Compound, Space group, Case, Functional, Remark, Result
YAG (yttrium aluminum garnet), Ia-3d, "vanadium on the Al site, on the 16a site with 6 O neighbours at a mean 1.92 Å", r²SCAN with HSE06 band edges, less sure for a partly filled d or f shell; the host's gap may be too narrow; this method missed its lab check, (+/2+) charge transition level above the VBM 1.88 eV; (+/2+) charge transition level below the CBM 4.37 eV; (0/+) charge transition level above the VBM 3.19 eV; (0/+) charge transition level below the CBM 3.06 eV; (-/0) charge transition level above the VBM 5.02 eV; (-/0) charge transition level below the CBM 1.23 eV
1T-hafnium disulphide, P-3m1, Ag on the Hf site, HSE06, less sure for a partly filled d or f shell; a lower state may be missing, (2-/-) charge transition level above the VBM 0.91 eV; (2-/-) charge transition level below the CBM 0.96 eV; (3-/2-) charge transition level above the VBM 1.53 eV; (3-/2-) charge transition level below the CBM 0.33 eV
Ge4SeS3, P-1, "As on the Se site, an ordered alloy", DD-RSH-CAM, may be too deep; this method missed its lab check, (-/0) charge transition level above the VBM 0.33 eV; (-/0) charge transition level below the CBM 1.24 eV
MgAl2O4 spinel, Fd-3m, Na on Al's site, DD-RSH-CAM, the host's gap may be too wide, (+/2+) charge transition level above the VBM 1.52 eV; (+/2+) charge transition level below the CBM 7.71 eV; (0/+) charge transition level above the VBM 2.02 eV; (0/+) charge transition level below the CBM 7.21 eV
silicon (Si), -, "Au–Mn complex (Au_Si–Mn_i), net spin 4 μB at charge 0 and 5 μB at charge -1", HSE06, -, (-/0) charge transition level above the VBM 0.82 eV; (-/0) charge transition level below the CBM 0.32 eV
monoclinic hafnia, -, "Nb–Si complex (Nb_Hf–Si_Hf), in its lowest form at each charge", DD-r²SCAN, not checked against measurements, "(0/+) charge transition level above the VBM 4.47 eV; rate of change with pressure of E_T − E_V for the (+1/0) level 31 meV/GPa; shift per unit pressure of the (+1/0) trap depth measured from the conduction band edge, E_C − E_T -24 meV/GPa"
gallium(III) nitride (GaN), -, "F–Mn complex (F_N–Mn_Ga), in its lowest form at each charge", r2SCAN, one charge would lose its carrier to a band; not checked against measurements, "(-/+) charge transition level above the VBM 2.39 eV; rate of change with pressure of E_T − E_V for the (+1/-1) level -1 meV/GPa; shift per unit pressure of the (+1/-1) trap depth measured from the conduction band edge, E_C − E_T 36 meV/GPa"
gallium(III) arsenide (GaAs), -, "Ir on the Ga site, net spin 1 μB at charge +1 and 2 μB at charge 0", HISS, the spin is unsure; this method missed its lab check, (0/+) charge transition level above the VBM 0.54 eV; (0/+) charge transition level below the CBM 1.18 eV